{"compound": "Ir/Ir(111), single adatom at a B-type step with alternating Ir and Cu edge atoms", "method": "RPBE", "remark": "the adatom is metastable, as it's lower once it enters or rearranges the surface; the added element's arrangement is assumed", "energy at the lower step edge relative to the terrace [eV]": -0.739}